rev-vdW-DF2 gives HCN(ads) → CH(ads) + N(ads) on Si-terminated Mo3Si(110) a C-N distance in the transition state (breaking bond) of 1.98 Å, a magnitude of the transition state's imaginary frequency (rigid slab) of 489 cm-1, a net Bader charge on the adsorbate in the transition state of -2.46 e and a zero-point correction to the forward barrier of -0.07 eV.
rev-vdW-DF2 gives the dissociation of adsorbed CH2NH2 into adsorbed CH2 and NH2 on the Al-terminated Al3Ti(110) surface a C-N distance in the transition state (breaking bond) of 2.19 Å, a magnitude of the transition state's imaginary frequency (rigid slab) of 374 cm-1, a net Bader charge on the adsorbate in the transition state of -1.46 e and a zero-point correction to the forward barrier of -0.18 eV.
rev-vdW-DF2 predicts that the reaction Me-amd* → CH3CNCH3* + CH3N* on Si-terminated IrSi(011) (axes b < a < c) (Me-amd: N,N'-dimethylacetamidinate) has a C-N distance in the transition state (breaking bond) of 2.01 Å, a magnitude of the transition state's imaginary frequency (rigid slab) of 239 cm-1, a net Bader charge on the adsorbate in the transition state of -1.44 e and a zero-point correction to the forward barrier of -0.10 eV.
rev-vdW-DF2 predicts that the reaction CNH* → NH* + C* on Ni/Si-terminated NiSi(010) (axes b < a < c) has a C-N distance in the transition state (breaking bond) of 2.06 Å, a magnitude of the transition state's imaginary frequency (rigid slab) of 274 cm-1, a net Bader charge on the adsorbate in the transition state of -2.33 e and a zero-point correction to the forward barrier of -0.06 eV.